CuF3, sheet by HSE06 => electron affinity χ 7.94 eV
CaMgP2Se6, sheet by GGA-PBEsol => electron affinity χ 4.13 eV
Li2RuSnO6 [Pnn2], (100)-oriented surface, 9.8 Å thick layer by r²SCAN => electron affinity χ 6.02 eV
CaPb2O2Cl2, neutral chlorine-site vacancy (V(Cl)) in a sheet, supercell of 35 atoms by LDA (remark: doubtful) => electron affinity χ 3.72 eV
Pd2GeO6, nanosheet by HISS => electron affinity χ 5.86 eV
Ba2TaN3 [C2/c], (001) surface, 19.7 Å film by rev-vdW-DF2 => electron affinity χ 1.87 eV
YSc2N3 [P2_1/m], (100)-oriented surface, 11.3 Å thick layer by HISS => electron affinity χ 2.50 eV
In3PAs2 [I-4m2], (100)-oriented surface, 8.5 Å thick layer by GGA-PBEsol => electron affinity χ 4.05 eV
LuBiO4 [C2/c], (010) surface, 16.4 Å film by PBEsol+D3(BJ) => electron affinity χ 6.20 eV
SrAuP [P213], (001) surface, 9.8 Å film by r2SCAN+D4 => electron affinity χ 3.47 eV
Cs2RbFeF6 [Fm-3m], (110)-oriented surface, 9.7 Å thick layer by HSE06 => electron affinity χ 2.43 eV
MgCdHg3S5 [R3m], (11-20)-oriented surface, 8.3 Å thick layer by r2SCAN+D3(BJ) => electron affinity χ 4.47 eV
B-Ta2O5 [C2/c], (001)-oriented surface, 5.4 Å thick layer by r²SCAN => electron affinity χ 4.66 eV; vs experiment: Ta2O5 (phase not stated): electron affinity = 3.3 eV
K2CdSbH [P2_1/m], (010)-oriented surface, 7.2 Å thick layer by GGA-PBEsol => electron affinity χ 2.15 eV
AsP [P2_1/m], nanosheet, 2-layer slab by vdW-DF2 => electron affinity χ 4.32 eV
CsLaTe2 [R-3m], (11-20) surface, 9.4 Å film by GGA-PBEsol => electron affinity χ 2.59 eV
Sc2S2BrI, nanosheet by GGA-PBEsol (remark: doubtful) => electron affinity χ 4.42 eV
InSiTe3 [P-31m], nanosheet, 2-layer slab by LDA => electron affinity χ 4.78 eV
GeSiC [I4_1md], (110)-oriented surface, 14.2 Å thick layer by r²SCAN => electron affinity χ 5.00 eV
Y2Cu2GeSn [P3m1], (11-20)-oriented surface, 4.4 Å thick layer by HISS => electron affinity χ 3.18 eV
Mg2Ga2S2Se3 [P-3m1], nanosheet, layer number N = 1 by TM => electron affinity χ 3.73 eV
Al2Si2P3Br3 [P31m], sheet, 1 layer by rev-vdW-DF2 (remark: doubtful) => electron affinity χ 3.92 eV
LiBa2CuP2 [P-6m2], (11-20) surface, 4.3 Å film by HSE06 => electron affinity χ 1.46 eV
PbFCl-type NdSF, (100)-oriented surface, 3.9 Å thick layer by r²SCAN => electron affinity χ 4.84 eV
MnSn2O2Cl2 [C2/m], nanosheet, layer number N = 1 by LDA (remark: not the ground state) => electron affinity χ 4.13 eV
SrTiN2, film with its surfaces parallel to the (100) planes, ≈10 Å thick, Ti → Zr substitution at the outermost Ti sites by GGA-PBEsol => electron affinity χ 1.84 eV
SrCaHgAs2 [Cmc2_1], (100)-oriented surface, 8.7 Å thick layer by PBEsol+D3 => electron affinity χ 3.01 eV
ScCuOS [R-3m], (11-20)-oriented surface, 7.2 Å thick layer by r2SCAN+rVV10 => electron affinity χ 3.78 eV
USb2O6 [C2/m], nanosheet, layer number N = 1 by r2SCAN+rVV10+SOC => electron affinity χ 4.40 eV
Al5P2AsSb2 [Imm2], (100) surface, 4.1 Å film by HSE06 => electron affinity χ 3.49 eV
Al2GeO5 [Cmcm], (001)-oriented surface, 9.4 Å thick layer by vdW-DF3-opt2 => electron affinity χ 4.27 eV
Sn2InSbTe5 [Cmc2_1], nanosheet, layer number N = 1 by r2SCAN+rVV10 => electron affinity χ 4.06 eV